First-principles data

Calculations on Sr2GeSe2S2 (P21/m) with HSE yield a calculated Eg^dir of 2.63 eV and a calculated Eg (with SOC) of 2.56 eV.